Computed values

Formula  Space group  Case  Theory  Remark  Result  measured
C₇H₈O₂Te  P1̄  external pressure of 2 GPa  r2SCAN+D3(BJ)-ATM  doubtful: the cell isn't fully relaxed  hole effective mass (harmonic mean over directions) 1.601 m0  -
NaScRuH₆  F4̄3m  at the lattice parameters of NaLaRuH₆  SCAN+rVV10  doubtful  hole effective mass (harmonic mean over directions) 8.218 m0  -
Sr₂ZrSnO₆  Fm3̄m  -  mTASK  doubtful  hole effective mass (harmonic mean over directions) 1.264 m0  -
HgZn₃S₄  P3m1  +2% (0001) biaxial strain  TASK  -  hole effective mass (harmonic mean over directions) 0.584 m0  -
Mg₂CdZn₂S₅  I4̄m2  -  DFT-PBEsol  -  hole effective mass (harmonic mean over directions) 0.496 m0; Hill shear modulus 22.16 GPa; polycrystalline Young's modulus (Hill) 59.81 GPa; C11 105.3 GPa; C12 35.34 GPa  -
LaZrNbO₆  P3̄1c  -  TM  -  hole effective mass (harmonic mean over directions) 1.965 m0  -
SrCu₂O₂  I4₁/amd  -1% (001) biaxial strain  DFT-PBEsol  -  hole effective mass (harmonic mean over directions) 0.664 m0; elastic strain energy 1.088 meV/atom; average in-plane normal stress (+ tensile, − compressive) -1.038 GPa  -
LuScO₃  R3m  at the lattice parameters of GaScO₃  DFT-PBEsol  -  hole effective mass (harmonic mean over directions) 1.054 m0  -
C₆H₆N₄O₂  P1̄  external pressure of 2 GPa  DFT (LDA)  doubtful  hole effective mass (harmonic mean over directions) 4.654 m0  -
LaGaN₂  P3₁21  -  OFR2  -  hole effective mass (harmonic mean over directions) 1.243 m0  -
Cd₂HgZnS₄  Pm  -  GLLB-SC  -  hole effective mass (harmonic mean over directions) 0.411 m0  -
Cs2K3AuO2Te  P-4m2  on the lattice of K3Rb2AuO2Te  DFT-PBEsol  doubtful  hole effective mass (harmonic mean over directions) 1.400 m0  -
B₆As₅Sb  Pm  (100)-plane biaxial strain: -3%, cell clamped out of plane  GLLB-SC  -  hole effective mass (harmonic mean over directions) 0.238 m0  -
C8H26Al2N4  P-1  at 1.5 GPa  vdW-DF  -  hole effective mass (harmonic mean over directions) 2.992 m0  -
Y₂STeH₂  P3̄m1  -  MS1  -  hole effective mass (harmonic mean over directions) 0.412 m0  -
Sb₄Se₂S₃  C2/c  -  rev-vdW-DF2  -  hole effective mass (harmonic mean over directions) 0.174 m0; median of the energy distribution of optical transitions 2.683 eV  -
Yb₄As₂O  I4/mmm  -  DFT-r2SCAN  4f levels left out  hole effective mass (harmonic mean over directions) 0.425 m0; median of the energy distribution of optical transitions 4.532 eV  -
C₆H₅NO₃  P2₁/m  external pressure of 2 GPa  rev-vdW-DF2  -  hole effective mass (harmonic mean over directions) 2.133 m0  -
α-Bi₂Te₃  -  uniaxial [0001] strain of +0.8%  rVV10  doubtful: the gap is so narrow that the bands may be inverted  hole effective mass (harmonic mean over directions) 0.096 m0  unstrained Bi2Te3 (R-3m): hole mass 0.21 m_e (300 K)
Ba₂CdSeO₆  Fm3̄m  -  DFT-HSE06  doubtful  hole effective mass (harmonic mean over directions) 1.532 m0  -
GaS  Pnnm  -  DFT-PBEsol  -  hole effective mass (harmonic mean over directions) 0.647 m0; Hill shear modulus 23.80 GPa; polycrystalline Young's modulus (Hill) 56.25 GPa  -
cubic KTaO₃  -  -  mTASK  doubtful  hole effective mass (harmonic mean over directions) 1.499 m0  -
Zn₂SnTe₄  I4̄2m  -  DFT-r2SCAN  -  hole effective mass (harmonic mean over directions) 0.276 m0  -
Ca₂GeO₄  Ama2  at the lattice parameters of Sr₂GeO₄  HLE16  doubtful  hole effective mass (harmonic mean over directions) 4.037 m0  -